{"compound": "amorphous In-Ga-O with In:Ga = 3:1", "system": "In atom (bonded to 5 O; to 6 O without the defect; 3.49 Å from the defect) at an O vacancy (charge +2; the missing O was bonded to 2 In and 2 Ga; nearest metals Ga at 2.3 Å, In at 2.3 Å, Ga at 2.4 Å, In at 2.6 Å and Ga at 3.4 Å)", "method": "HSE06 on r²SCAN geometries", "remark": "such values missed their lab check, which had only other elements; a learned potential made the glass; includes a lasting rearrangement of the glass", "C_Q (e²qQ/h) of ¹¹⁵In [MHz]": 222}
{"compound": "Si–O bond scission in aqueous Si(OSiH₃)₃-OH, a molecular model of SiO₂, by H2O with the aid of NH₃", "system": "3 added explicit waters, c(etchant) = 1 mol/L, along the associative path", "method": "LC-ωPBE-D3(BJ)/SMD//B3LYP-D4", "remark": "this method missed its lab check", "Gibbs energy of activation at 25 °C taken as the largest increase from the reactants or any preceding minimum [kJ/mol]": 63.2, "lg(k/s⁻¹) per bond from Eyring theory at 25 °C and c(etchant) = 1 mol/L": 1.7}
{"compound": "Tb-doped tetragonal (P42/nmc) Hf₀.₅Zr₀.₅O₂ with Tb on 12.5% of cation sites and compensating vacancies on 3.12% of O sites", "system": "cell and ions relaxed to zero stress, single Hf₁₄Zr₁₄Tb₄O₆₂ SQS cell", "method": "HSE06 on r²SCAN+rVV10 geometries", "remark": "not checked against measurements; the tetragonal cell is distorted, and is tetragonal only on average; nearer to cubic than to tetragonal; 4f levels left out", "calculated VBM–CBM gap (counting any defect levels) [eV]": 5.59}
{"compound": "dissociation of adsorbed N₂H₄ into adsorbed NH₂NH and H on F-precovered Rh(111) (11.9 F atoms per nm²)", "system": "slab cell with a surface area of 1.01 nm²", "method": "rev-vdW-DF2", "remark": "this method missed its lab check on clean surfaces' barriers; a lower path, on which other bonds change too, may exist", "barrier height from the adsorbed reactant to the transition state [eV]": 2.41, "reverse activation energy relative to the separately adsorbed products [eV]": 1.22, "coverage-induced shift of the transition-state energy from its clean-surface value, both relative to the gas phase [eV]": -0.12}
{"compound": "cubic Y₂O₃", "system": "bismuth on the yttrium site (BiY), charge -2, on the Y site with 6 O at 2.25 to 2.33 Å, atom: Bi with 4 O at 2.25 to 2.71 Å, part of the defect", "method": "r²SCAN", "ground-state q_Bader(Bi) [e]": 0.72}
{"compound": "sublimation Al2(C11H23NO3)2(Me)2(s) → Al2(C11H23NO3)2(Me)2(g) (C11H23NO3 has SMILES COCCN(CC(C)(C)[O-])CC(C)(C)[O-])", "system": "molecular solid, space group: P1̄, formula units per primitive cell: 1", "method": "PBE0-D4//rev-vdW-DF2", "remark": "the same calculation in rev-vdW-DF2 missed its lab check on differences between like compounds", "static-lattice sublimation energy [kJ/mol]": 156.4, "latent heat of sublimation at 298 K [kJ/mol]": 150.0, "D4 dispersion correction to the static sublimation energy [kJ/mol]": 178.7}
{"compound": "amorphous In-Zn-O with In:Zn = 1:2", "system": "Zn atom (bonded to 4 O; 3.62 Å from the defect) at an O vacancy holding one H (charge -1; as H on metal; the missing O was bonded to 2 In and 2 Zn; nearest metals Zn at 1.9 Å, In at 1.9 Å, Zn at 2.4 Å, In at 2.6 Å and Zn at 3.0 Å)", "method": "HSE06 on r²SCAN geometries", "remark": "such values missed their lab check; a learned potential made the glass; it may ionize in a larger cell; metals trap two of the electrons, and in HSE06 such forms are almost never as stable as charge +1", "⁶⁷Zn NMR quadrupolar coupling parameter C_Q [MHz]": 22.4}
{"compound": "organosilicate glass (SiCOH) with 25% of the bridging O atoms replaced by CH₂ (Si₃₂C₁₆O₄₈H₃₂ supercell)", "system": "reaction Si-O + H2S → Si-SH + H-O of one molecule with one Si-O bond, single typical bond, r = 1.62 Å, empty glass: target Si bonded to 3 O and 1 C, leaving O to 2 Si, inclined 133° to the bond", "method": "r²SCAN+rVV10", "remark": "the glass is a bond-switching model", "Bader charge on the attacked Si atom [e]": 3.15, "Bader charge q(O) of the leaving atom [e]": -1.64}
{"compound": "a Ga vacancy near the interface of Al2O3 on As-terminated In0.5Ga0.5As(001)", "system": "8.4 Å into the In0.5Ga0.5As from interface 2, the lower As-terminated (001) face of In0.5Ga0.5As against Al2O3, at a site bonded to 4 As", "method": "HSE", "remark": "one site in one model; the defect moves or rebonds away from this site; not converged with the cell's size; this method missed its lab check", "effective U for charge state 0 [eV]": -0.35}
{"compound": "ordered Hf₀.₅Zr₀.₅O₂", "space_group": "#7", "system": "scandium–yttrium complex (ScHf–YHf), ordered alloy, lowest-energy configuration for each charge state", "method": "HSE", "remark": "the pair may not be bound; not checked against measurements", "lowest eigenvalue of the elastic dipole tensor in charge state -2, with the Fermi level at the VBM (positive for lattice expansion) [eV]": 5.7, "elastic dipole P_mid (intermediate eigenvalue, positive for outward expansion of the crystal), charge -2, EF = VBM [eV]": 12.8, "highest principal component of the elastic dipole tensor, P_max (charge state -2, Fermi level at the valence band maximum, positive for expansion of the host) [eV]": 16.4}
{"compound": "Cl interstitial in amorphous In₂O₃", "system": "charge -1, as a chloride ion, with Cl bonded to In at 2.62 Å, In at 2.68 Å, In at 2.88 Å", "method": "r²SCAN", "remark": "a learned potential made the glass; a lower form exists", "largest harmonic vibrational wavenumber with only the defect atoms free to move [cm^-1]": 234, "Bader effective charge of that Cl [e]": -0.69}
{"compound": "bare CoSi2(111), ending in a Si-Co-Si trilayer", "system": "Ti atom (in Br3Ti; bonded to 3 Br, and to 4 Si and 3 Co of the surface) of reacted TiBr4 (split into Br3Ti (on Co and Si) and Br (on Co and Si)), coverage 0.91 per nm²", "method": "PBEsol ΔSCF on r²SCAN+rVV10 geometries", "remark": "its lab check passed, but had no case like this; its calibration, in a metal, may not carry over; other products may be lower; less sure for a transition metal in a compound", "binding energy of the Ti 2p3/2 photoemission line (zero at the Fermi level, calibrated using one measured line) [eV]": 454.64}
{"compound": "MgO", "space_group": "Fm-3m", "system": "B on Mg's site next to a vacancy of Mg, charge -1, Cs symmetry, local vibrational mode: the 3rd highest of 4, mainly a stretch of O-B", "method": "RPBE at r²SCAN's lattice", "remark": "its lab check passed, but had no case like this", "harmonic vibrational frequency [cm^-1]": 811}
{"compound": "regular O atom near the interface of SiO2 on Si0.75Ge0.25(001) strained to Si", "system": "0.5 Å into the amorphous SiO2 from interface 1, total charge +1, reaction: H in a bond of the channel → H on the interface's O", "method": "HSE", "remark": "one path at one site in one model; the reactants have a lower arrangement; not checked against measurements", "forward activation energy [eV]": 1.43, "ΔE_rxn [eV]": 0.07}
{"compound": "rearranged form of bare C54-TiSi2(001), after adsorbing 23.0 F per nm²", "system": "reaction 1/2 F2(g) → F(surface), 1.57 nm² cell", "method": "rev-vdW-DF2//r²SCAN+rVV10", "remark": "not checked against measurements; a rebuilt layer, which a real surface needn't reach; r2SCAN+rVV10's magnetism here may be an artefact", "avg. reaction energy, zero to current coverage [eV]": -4.04, "mean energy change of the reaction on going from 15.3 nm⁻² to this coverage [eV]": -3.84}
{"compound": "GaN (101̄0) slab with every top Ga bonded to one NH₂ and every top N to one H, plus 4.1 adsorbed HF per nm²", "system": "reaction HF(g) → HF(surface, split or whole), 0.99 nm² slab cell", "method": "r²SCAN+rVV10", "remark": "not checked against measurements", "avg. reaction energy, zero to current coverage [eV]": -1.42, "mean energy change of the reaction on going from 2.0 nm⁻² to this coverage [eV]": -1.37}
{"compound": "dehydrated a-SiO₂ (strained, exposed Si sites, 1.4 free OH nm⁻²)", "system": "C atom (in C9H24N3Zr; bonded to 3 H and N; C-N 1.45 Å) of reacted Zr(NEtMe)4 (split into C9H24N3Zr (on O and Si) and C3H8N (on Si)), surface coverage 0.69 nm⁻²", "method": "HSE06 ΔSCF on r²SCAN+rVV10 geometries", "remark": "not checked against measurements; one small patch, and a learned potential made the glass; the surface is metastable, as it has a lower form; other products may be lower", "C 1s core-level binding-energy shift relative to C bonded to 3 H and N in gaseous Zr(NEtMe)4, averaged over 4 such atoms [eV]": -0.70}
{"compound": "monoclinic HfO₂", "space_group": "#14", "system": "niobium–silicon complex (NbHf–SiHf), most stable configuration of each charge state", "method": "DD-r²SCAN", "remark": "the supercell may bias an open shell's anisotropy; not checked against measurements", "lowest eigenvalue of the elastic dipole tensor in charge state -1, with the Fermi level at the VBM (positive for lattice expansion) [eV]": -20.6, "elastic dipole P_mid (intermediate eigenvalue, positive for outward expansion of the crystal), charge -1, EF = VBM [eV]": -4.7, "highest principal component of the elastic dipole tensor, P_max (charge state -1, Fermi level at the valence band maximum, positive for expansion of the host) [eV]": 3.5}
{"compound": "C", "space_group": "Fd-3m", "system": "Mg on C's site next to O on C's site, charge -1, spin 1/2, about Cs symmetry, nucleus: C with 4 C at 1.53 to 1.55 Å, 2.32 Å from the atom with the most spin, mean of 2 alike", "method": "HSE", "isotropic HFCC for ¹³C [MHz]": 44.1, "¹³C anisotropic hyperfine parameter b (A∥ = a + 2b) [MHz]": 4.91, "net unpaired spin inside the atomic Voronoi polyhedron [electrons]": 0.041, "s-orbital spin population in the atom's PAW sphere [electrons]": 0.006, "Np↑ − Np↓ in the atom's PAW sphere [electrons]": 0.023}
{"compound": "adsorbate-free Ag(111)", "system": "Mo atom (in ClMoO2; bonded to 2 O and Cl, and to Ag of the surface) of the adsorbed product of the step MoO2Cl2 → MoO2Cl* + Cl*, surface coverage 0.87 nm⁻²", "method": "PBEsol ΔSCF on r²SCAN+rVV10 geometries", "remark": "its lab check passed, but had no case like this; its calibration, in a metal, may not carry over; the product may have lower forms; less sure for a transition metal in a compound", "binding energy of the Mo 3d5/2 photoemission line (zero at the Fermi level, calibrated using one measured line) [eV]": 229.50}
{"compound": "RhSi", "space_group": "#62", "system": "cobalt on the silicon site (CoSi)", "method": "r²SCAN", "remark": "not checked against measurements", "solution energy of Co relative to bulk Co and bulk Si [eV]": 2.75}
{"compound": "amorphous In-Zn oxide (In:Zn = 1:1)", "system": "Zn atom (bonded to 4 O; 3.65 Å from the defect) at an O vacancy holding one H (charge -1; as H on metal; the missing O was bonded to 1 In and 2 Zn; nearest metals Zn at 1.7 Å, Zn at 1.9 Å, In at 2.1 Å, Zn at 3.3 Å and Zn at 3.5 Å)", "method": "r²SCAN", "remark": "not checked against measurements; a learned potential made the glass; it may ionize in a larger cell; metals trap two of the electrons, and in HSE06 such forms are almost never as stable as charge +1; without the cell's charged background, about 0.2 eV higher per unit of positive charge; with the core hole its sign may differ", "initial-state chemical shift of the Zn 1s binding energy from its mean in the defect-free film [eV]": 0.08, "Zn 1s BE shift (initial state only, same atom, defective minus pristine) [eV]": 0.32}
{"compound": "N_O defect near the interface of SiO₂ with the polar faces of Al₀.₂₅Ga₀.₇₅N", "system": "2.2 Å deep in a-SiO₂ beyond interface no. 1 (metal-polar Al₀.₂₅Ga₀.₇₅N(0001)), site bound to 2 Si", "method": "HSE", "remark": "one site in one model", "net spin polarization N↑ − N↓ in charge state 0 [μB]": 1, "closest-neighbor bond length of the N atom, to Si, charge state 0 [Å]": 1.747, "IAO-based partial atomic charge on N at total charge 0 [e]": -0.78, "Hirshfeld spin moment of the N atom carrying the most spin, charge state 0 [μB]": 0.77}
{"compound": "polar orthorhombic (space group No. 29) ZrO₂ with Ca on 3.12% of cation sites, compensating V_O on 1.56% and uncompensated V_O on 3.12% of O sites", "system": "zero stress, single Zr₃₁CaO₆₁ SQS, homogeneous polarization switching via Pbcm, O ions crossing the cation planes", "method": "GGA-PBEsol", "remark": "not checked against measurements", "polarization reversal barrier [meV per formula unit]": 126.6, "energy difference between the reversed and initial states at fixed dopant positions [meV per formula unit]": 10.9, "spontaneous polarization Ps (half the switched charge along c) [μC cm⁻²]": 64.9}
{"compound": "wurtzite AlN", "space_group": "#186", "system": "lithium–yttrium complex (LiAl–YAl), charge -1, spin 1/2, about Cs symmetry, nucleus: N with 4 Al at 1.89 to 1.91 Å, 2.95 Å from the atom with the most spin, mean of 2 alike", "method": "HSE", "¹⁴N principal hyperfine coupling constant (smallest in magnitude) [MHz]": 1.14, "¹⁴N principal hyperfine coupling constant (middle by magnitude) [MHz]": 1.17, "¹⁴N hyperfine A-tensor eigenvalue with the largest absolute value [MHz]": 6.36, "core spin-polarisation contribution to the ¹⁴N Fermi contact term [MHz]": -1.57}
{"compound": "reaction 5/2 Zr(CH3)2Cp2(g) + Si2Cl6(g) + 10 H2(g) → ZrSi2(s) + 3/2 ZrCl4(g) + 15 C2H4(g)", "method": "optB88-vdW//rev-vdW-DF2", "remark": "this method missed its lab check, putting depositions too far uphill", "reaction energy without zero-point or thermal corrections [eV]": 2.07, "reaction Gibbs energy at 200 °C with all gaseous species at partial pressures of 1 bar [eV]": -0.66, "reaction Gibbs energy at 300 °C with all gaseous species at partial pressures of 1 bar [eV]": -1.48, "reaction Gibbs energy at 400 °C with all gaseous species at partial pressures of 1 bar [eV]": -2.24}
{"compound": "alpha-Al₂O₃", "space_group": "#167", "system": "carbon–yttrium complex (CAl–YAl), charge +2, spin 1/2, about C1 symmetry, nucleus: Al with 6 O at 1.81 to 2.01 Å, 2.01 Å from the atom with the most spin", "method": "PBEsol on HSE06 geometries", "²⁷Al nuclear quadrupole coupling constant (NQCC) [MHz]": -7.05, "net unpaired spin inside the atomic Voronoi polyhedron [electrons]": -0.004}
{"compound": "monoclinic ZrO₂", "space_group": "#14", "system": "gallium–gallium complex (GaZr–GaZr), charge -1, spin 1/2, about C1 symmetry, nucleus: Ga with 6 O at 1.93 to 2.07 Å, part of the defect, 1.98 Å from the atom with the most spin", "method": "PBEsol on HSE06 geometries", "remark": "this charge is never the stable one; the isotropic part lacks core polarization", "isotropic hyperfine parameter a(⁶⁹Ga) [MHz]": -69.6, "anisotropic part (A∥ − a_iso)/2 of the ⁶⁹Ga hyperfine interaction [MHz]": -0.61}
{"compound": "hafnium on the gallium site near the interface of a-HfO₂ on a-InGa₃Zn₂O₈", "system": "0.7 Å into the amorphous InGa3Zn2O8 from interface 2, at a site bonded to 4 O, Fermi level at the VBM of amorphous InGa3Zn2O8, against hcp Hf and α-Ga", "method": "HISS", "remark": "one site in one model; a hybrid's energy for a metal is a doubtful reference; not checked against measurements", "E^f (q = +1) [eV]": -7.43}
{"compound": "an O vacancy near the interface of SiO2 on Ge(001)", "system": "0.7 Å into the amorphous SiO2 from interface 2, at a site bonded to 1 Ge + 1 Si", "method": "HISS", "remark": "one site in one model; the same calculation in HSE06 missed its lab check", "effective U for charge state +1 [eV]": -1.30}
{"compound": "Si(100)-(2×1), with one Cl on each dimer atom", "system": "etch step (*Si)2(*SiCl)SiCl + Cl(g) → (*Si)(*SiCl)SiCl2 + *Si• (Cl• breaking the Si-Si back bond; biaxially strained by +2%), 1.23 nm² cell", "method": "transition-state theory on HSE06-D3(BJ)//r²SCAN+rVV10 with a ωB97M-V cluster correction", "remark": "r2SCAN+rVV10 missed its lab check on barriers; a barrierless path may exist; semilocal DFT tends to lower or remove radicals' barriers; the saddle may be that of another motion", "log10 of the rate constant (s⁻¹) from the adsorbed state at 25 °C": 11.1}
{"compound": "reaction MoCp2Cl2* → Mo(cyclo[CCHCHCHCH])CpCl2* + H* on Mo(110) precovered with 11.4 O per nm²", "system": "slab cell with a surface area of 1.75 nm²", "method": "RPBE//rev-vdW-DF2", "remark": "the layer has a lower arrangement that the search missed; the layer rearranges into a higher form than its reference, and a lower one may exist; any barrier to entering the layer is left out", "transition-state energy relative to the gas-phase reactant [eV]": 0.97}